First-principles data

SnPbCa2O6(010) surface (P21/c) (film 5.8 angstroms in thickness) was studied in GGA-PBEsol, where its specific surface energy equals 1.1 J/m².

TaTlF6 (R-3) was studied in RS-DDH, where its calculated maximum gap around the Fermi energy equals 8.298 eV and its calculated energy separation between the highest filled and lowest empty states equals 8.298 eV.

Within HSE, the (001) surface of ScFe4P2 (P42/mnm) (3.5 Å film) is found to have a calculated band-gap energy of 0.0 eV.

Within GGA-PBEsol, Zn4PtLa5(110) surface (P4/mmm) (film 5.2 angstroms in thickness) is found to have a density of electronic states g(E) within roughly 0.2 eV on either side of the Fermi level of 1.373 states/eV per atom.

Within HSEsol, the (110) surface of Ca3Pt4Ga2 (C2/m) (7.8 Å film) (remark: doubtful: it includes the strain energy of another functional's geometry) is found to have a specific surface energy of 1.2 J/m².

Within HSE, a (100) film of Mg2LaZn2 (about 9 Å thick (on the ordered crystal's own axes)) is found to have a density of electronic states g(E) within roughly 0.2 eV on either side of the Fermi level of 0.616 states/eV per atom.

Within r²SCAN, tetragonal palladium oxide is found to have an a of 3.053 angstrom and a unit-cell parameter c of 5.367 angstrom. Experimentally, PdO (P42/mmc) has a = 3.047, c = 5.343 Å (tetragonal, 293 K).

Within GGA-PBEsol, a neutral Ge-on-Mn antisite in CaCoMnGe2 (I-4m2) (25-atom cell, from the pure elements) is found to have a formation enthalpy of 1.2 eV.

Ni2PtW (I-4m2) was studied in MACE-MPA-0 (machine-learned potential), where its bulk modulus K equals 274 GPa.

Ga3AuCa4 (Pmm2) was studied in optB88-vdW, where its density of electronic states g(E) within roughly 0.4 eV on either side of the Fermi level equals 0.672 states/eV per atom.

Within r²SCAN+D3(BJ), a neutral Ti-on-In antisite in Ti4ZnInN2 (P-6m2) (32-atom cell, from the pure elements) is found to have a formation enthalpy of 0.6 eV.

Within r²SCAN, the La_Ca defect in Ni3NbCa2As4 (C222) (1 out of 6) is found to have a substitutional energy of -0.7 eV.